According to RPBE//r2SCAN+rVV10, the etch step (*O)2Si(OH)2 + H2O(g) → (*O)Si(OH)3 + *OH (H2O breaking the Si-O back bond, with a neighbouring group of the surface as the proton's relay; once the site has reacted with 1 H2O) on amorphous SiO2 with 1.4 free OH per nm² (at the Si that starts bonded to O at 1.61, O at 1.62, O at 1.63 and O at 1.63 Å, whose 1.63 Å bond breaks, 1.45 nm² cell) (remark: not checked against measurements; one patch of a glass that a learned potential made; one site of one small amorphous model; the surface is metastable, as it has a lower form) has a reactant adsorption energy (negative if bound) of -0.01 eV, a reaction energy from separated reactants to product of 0.24 eV and a relative energy of the product at the best site found (separated reactants as zero) of -0.39 eV.

According to rev-vdW-DF2//r2SCAN+rVV10, the etch step (*Si)(*SiH)2Si• + SF6(g) → (*Si)(*SiH)2SiF + SF5(g) (the dangling bond taking F from SF6) on (110) surface of silicon with every outermost atom terminated by a single hydrogen atom (1.25 nm² cell) (remark: not checked against measurements) has a reactant adsorption energy (negative if bound) of -0.18 eV, an E(separated products) − E(separated reactants) of -1.65 eV, a reaction energy before product desorption (relative to isolated reactants) of -1.94 eV and a desorption energy of the gas-phase product of 0.28 eV.

At the r2SCAN+rVV10 level, the etch step (*Ge)(*GeH)2Ge• + PF5(g) → (*Ge)(*GeH)2GeF + PF4(g) (the dangling bond taking F from PF5) on (110) surface of germanium with every outermost atom terminated by a single hydrogen atom (1.36 nm² cell) (remark: not checked against measurements; a state is metallic, and so sensitive to the k-mesh) shows a reactant adsorption energy (negative if bound) of -0.29 eV.